Computed values

Compound, Space group, Case, Theory, Remark, Formation energy [eV per atom]
SiSn, "Pm-3m, No. 221", -, optB88-vdW, -, 0.52
zirconium diselenide (ZrSe2), "I41/amd, No. 141", -, PBEsol, -, -1.20
Li3Al2As2, "C2/m, No. 12", -, PBEsol, -, -0.25
YAlPAs, "R3m, No. 160", -, PET-OMat-S (machine-learned potential), -, -0.65
NbSnBi, "Cc, No. 9", -, PBE, -, -0.05
Co2NiPtCu4, "P4mm, No. 99", -, LDA, doubtful: it includes the strain energy of another functional's geometry, 0.10
Co4TiGeO8, "Cm, No. 8", -, PBE+U, -, -1.97
SnSi3C2Ge2, Cm, -, PBE, -, 0.31
Rb2Pd3S4, "Fddd, No. 70", -, PET-MAD-S 1.6 (machine-learned potential), -, -0.89
InGa2AlO6, "R3, No. 146", "R3 configuration, 46% heteroatomic pairs", PBEsol+D3, doubtful: it includes the strain energy of another functional's geometry, -2.17
Pb2TiBiO6, "Fm-3m, No. 225", -, PBEsol, -, -1.58
ZnSnO2, P4mm, -, PBE+D3(BJ), -, -1.13